DFT results

r2SCAN predicts that cobalt zirconium selenide (CoZr$_{3}$Se$_{6}$) (R$\bar{3}$, #148) has an E$_{form}$ of -1.37 eV/atom.
r2SCAN predicts that Mo2Ga3Al4 (C2/m) has an E$_{form}$ of -0.20 eV/atom.
r2SCAN gives the Ac-Ni-Zn compound AcNiZn$_{2}$ (Cmcm, #63) an E$_{form}$ of -0.34 eV/atom.
r2SCAN predicts that Ba$_{2}$Au$_{6}$GeSi (C2/m, #12) has an E$_{form}$ of -0.53 eV/atom.